Calculations on the (110) surface of Sc6As2S (C2/m) (14.1 Å film) with optPBE-vdW (remark: doubtful: it includes the strain energy of another functional's geometry) yield a specific surface energy of 1.46 J/m^2.

With PBEsol, we obtain for a neutral vacant S site (site 1 of 2) in ordered CdS0.75Te0.25 (P-4m2, tetragonal) (32-atom cell) a calculated largest gap near EF of 0.776 eV and a calculated HOMO-LUMO energy gap ΔEHL of 0.776 eV.

Calculations on Pd3Ni2CoTi6 (Cmmm, orthorhombic) with r²SCAN+rVV10 (remark: doubtful: the cell and its end members may not have kept one structure) yield a mixing energy relative to Ti2CoPd and Ti2NiPd in the P4/mmm structure of 2.703 meV atom⁻¹.

Calculations on Zn3Ca2Ge (110) (Pmc21, orthorhombic) (7.6 Å film) with HISS yield a calculated E_gap of 0.00 eV.

With PET-MAD-S 1.6 (machine-learned potential), we obtain for Ba substituting for Nb in rock-salt NbC (Fm-3m) (1 in 16) a substitution energy E_sub of 8.01 eV.

With r²SCAN+rVV10, we obtain for Ni3La2Ge (11-20) (P-6m2, hexagonal) (4.1 Å film) a specific surface energy of 1.50 J/m^2.

With HSE06, we obtain for Li3BrI2 (010) (Imm2, orthorhombic) (13.1 Å film) a nearest-neighbor distance averaged over all atoms of 2.590 angstrom, a film thickness (nucleus to nucleus) of 11.21 angstrom and a minimum nearest-neighbour distance of 2.490 angstrom.

Calculations on Y6Al2C (Fm-3m) with PET-OMat-S (machine-learned potential) yield a G_Hill of 42.70 GPa, a Hill Young's modulus EH of 102.5 GPa, an elastic stiffness constant C11 of 106.3 GPa, an elastic stiffness constant C12 of 32.09 GPa, an elastic stiffness constant C44 of 46.90 GPa and a νH of 0.200.

Calculations on Ga substituting for Si (9-fold site) in NbMoSi (P31m) (1 in 9) with r²SCAN yield an a-axis length of 6.936 angstrom, a lattice constant c of 3.335 angstrom, an average distance from the dopant site to its 9 nearest neighbors of 2.699 angstrom and a volumetric strain based on volume per atom of 0.482 %.

Calculations on Cd2BeO3 (110) (Cmc21, orthorhombic) (10.0 Å film) with SevenNet-l3i5 (machine-learned potential) yield a specific surface energy of 1.63 J/m^2.

With mBEEF, we obtain for CoAsS (Pmn21) a calculated E_gap of 0.25 eV. Experimentally, CoAsS (cobaltite, Pca21) has a band gap of 0.6 eV (298 K).

With PBEsol, we obtain for GaAg2Ca (R-3m, rhombohedral) an elastic stiffness constant C13 of 28.63 GPa, an elastic stiffness constant C33 of 31.91 GPa, an elastic stiffness constant C44 of 21.41 GPa, a νH of 0.272, an aggregate compressional wave velocity VP of 3.417 km s⁻¹ and a vt (polycrystal) of 1.913 km s⁻¹.

With r²SCAN, we obtain for neutral Li in an interstitial position in Lu2Ba2O5 (Ima2, orthorhombic) (36-atom cell) (remark: doubtful) a net μ_spin per cell of 1 μB.

With r²SCAN, we obtain for Hf substituting for Ti (7-fold site) in Ti5Te4 (I4/m, tetragonal) (1 in 15) an a-axis length of 10.22 angstrom, a lattice constant c of 3.776 angstrom, an average distance from the dopant site to its 7 nearest neighbors of 2.894 angstrom and a volumetric strain based on volume per atom of 0.979 %.

Calculations on GaPbBO4 (Pnma, orthorhombic) with GW (G₀W₀@r²SCAN) yield a calculated largest gap near EF of 4.539 eV and a calculated HOMO-LUMO energy gap ΔEHL of 4.539 eV.

With SOGGA, we obtain for SnAg2La (P63/mmc, hexagonal) a density of states within about 0.2 eV of the Fermi energy of 0.721 states/eV per atom.

Calculations on ordered Sn0.8Ge0.2Te (I4, tetragonal) with r²SCAN yield an average volume per atom of 31.7 Å3/atom.

Calculations on MoYO3 (100) (Pnma, orthorhombic) (8.8 Å film) with PBEsol (remark: not the ground state; doubtful: the cells may be in different spin or electronic states, so their differences needn't come from the stated change) yield a density of states within about 0.2 eV of the Fermi energy of 0.313 states/eV per atom, a spin polarization near the Fermi level of 35.08 % and a maximum local spin moment of 0.842 μB.

With HSE06, we obtain for Ge substituting for Ga in ordered Ga0.25Al0.75Sb (P3m1, trigonal) (1 in 4) a calculated largest gap near EF of 0.259 eV and a calculated HOMO-LUMO energy gap ΔEHL of 0.000 eV.

With r²SCAN, we obtain for Li substituting for In in monoclinic indium niobate (1 in 8) a calculated largest gap near EF of 3.312 eV and a calculated HOMO-LUMO energy gap ΔEHL of 0.435 eV.

Calculations on Lu substituting for Zr (site 2 of 2) in WNb2Zr2C5 (Cm, monoclinic) (1 in 6) with HSE06 yield a density of states within about 0.4 eV of the Fermi energy of 0.231 states/eV per atom.

Calculations on CaRbCO3F (11-20) (P-6m2, hexagonal) (5.1 Å film) with r²SCAN yield an E_vac − E_CBM of 1.13 eV.

With HISS, we obtain for the (101) surface of Cu2PSe4 (I-42m) (4.8 Å film) (remark: doubtful: it includes the strain energy of another functional's geometry) a specific surface energy of 0.17 J/m^2.

Calculations on FeHfP (100) (Pnma, orthorhombic) (15.5 Å film) with PBEsol yield a specific surface energy of 2.72 J/m^2.